Calculated properties

Zn$_9$Pd$_2$Y$_3$ [Immm], (100) facet; r2SCAN; workfunction: 4.11 eV
spinel ZnFe2O4 [Fd-3m]; r2SCAN; calculated density: 5.36 g cm⁻³; formation energy ΔE$_{cp}$ relative to the most competing phases: 29 meV/atom; atomization energy per atom: 4.80 eV atom⁻¹; vs measured: density 5.21 g/cm³ (franklinite)
ZnLa$_3$O [Imma]; Meep, on r2SCAN; extinction ratio of the wire grid at 365 nm: 16.0 dB; WGP transmittance at 365 nm: 60 %
AlCdSbS [I2$_1$2$_1$2$_1$]; HSE06; net spin moment: 0.00 Bohr magnetons per atom
Sr10MnRu4O20 [I4/m]; r2SCAN; shear modulus: 68 GPa; Young's modulus (Y): 175 GPa
Y$_4$C$_2$F [Imma], (011) facet; r2SCAN; surface energy: 1.29 J/m²
ordered Ba$_{0.75}$Ca$_{0.25}$Si$_2$ [R32]; r2SCAN with the gap of HSE06, with independent particles; optical constant k of the film at 193 nm: 2.22; optical constant n of the film at a wavelength of 193 nm: 0.99
L12 Pt$_3$Cr; r2SCAN+rVV10 (remark: the magnetic order is undecided); largest local moment: 3.04 Bohr magnetons; spontaneous magnetization: 0.58 T; unsigned degree of spin polarisation at E$_F$: 55 %; E(lowest non-FM order) − E(FM): 2 meV per magnetic atom; vs measured: ordered moment 2.22 μB (for Cr, 300 K, ordered alloy), saturation moment per atom 0.545 μB (Cu3Au type, 0 K, ordered state)
spinel magnesium orthogermanate; r2SCAN0; high-frequency dielectric constant: 2.97; minimum optical phonon frequency at q = 0: 219 cm^-1; highest optical phonon frequency for q → 0 including the nonanalytic term: 844 cm^-1
Th$_2$N$_3$H [P3m1]; HSE06; formation energy: -1.38 eV atom⁻¹
Ca2MnO4 [I4/mmm], (110) surface; r2SCAN; surface energy: 1.20 J/m²
Cs2TeO4 [Pnma], (001) surface; r2SCAN+rVV10; surface energy: 0.30 J/m²
Cu$_7$CaO$_{12}$ [Im-3]; r2SCAN; largest local moment: 0.56 Bohr magnetons; spontaneous magnetization: 0.00 T; unsigned degree of spin polarisation at E$_F$: 0.00 %; E(lowest non-FM order) − E(FM): -30 meV per magnetic atom
wurtz-stannite CdCu$_2$SiS$_4$; r2SCAN+rVV10; phonon thermal conductivity κ$_{ph}$ in the direction where it is highest, from the Boltzmann equation with r2SCAN at 300 K: 4.24 W/m·K
Nb3B3C [Cmcm]; r2SCAN+rVV10; net spin moment: 0.00 Bohr magnetons per atom
hafnium indium carbide MAX phase, (0001) facet; r2SCAN; surface energy: 1.85 J/m²